dangling bond on twofold Hf-coordinated O with H added near the interface between amorphous HfO2 and a MoS2 monolayer, at a depth of 1.2 Å in amorphous HfO2 from interface 2
functional: HISS
remark: one site in one model; a lower structure may be missing; not checked against measurements
energy gain on capture of a free H atom (positive if bound) without change of the charge state 0: 5.23 eV
energy to remove the bound H as a free atom, with EF at mid-gap in monolayer MoS2: 4.43 eV
energy released on binding a free H atom, Fermi level at the conduction band minimum of monolayer MoS2: 3.36 eV

O vacancy plus H close to the interface between Al2SiO5 and the (0001) face of GaN, 0.8 Å into amorphous Al2SiO5 from interface 1 (Ga face, (0001), of GaN)
functional: r²SCAN
remark: one site in one model; not checked against measurements
energy gain on capture of a free H atom (positive if bound) without change of the charge state +1: 3.53 eV
H binding energy Eb (free-atom reference, positive if bound, EF at the GaN CBM): 3.36 eV